Q: What does r²SCAN+U give for Cs3Hg2NiF9 (space group P-3m1)?
A: The volume is 17.4 Å³/atom.

Task: estimate the r²SCAN result for TiMoCu (space group P4/nmm).
Answer: volume 14.5 Å³/atom

Task: estimate the r²SCAN+U result for CsPuI6 (space group P-1).
Answer: volume 49.0 Å³/atom

Task: estimate the r²SCAN+U result for BaVO3 (barium vanadium oxide) (space group C2221, orthorhombic).
Answer: volume 12.9 Å³/atom

Q: What does r²SCAN give for SrCaGa2Al2 intermetallic (space group P-3m1, trigonal)?
A: The volume is 25.1 Å³/atom.

Q: What does r²SCAN+rVV10 give for CsTl2BrF2 (space group P21/m)?
A: The volume is 29.0 Å³/atom.

Task: estimate the r²SCAN+rVV10 result for NaPuCl4 (sodium plutonium chloride) (space group P4/mmm, tetragonal).
Answer: volume 24.9 Å³/atom

Task: estimate the r²SCAN+rVV10 result for La6Ge2SbSe3 (space group C2/m, monoclinic).
Answer: volume 30.4 Å³/atom